Calculated properties

Calculations on SrMn2C2 (space group I4/mmm) with hybrid DFT (HSE06) (remark: without LO-TO splitting) yield an ω_max(Γ) of 549 cm-1.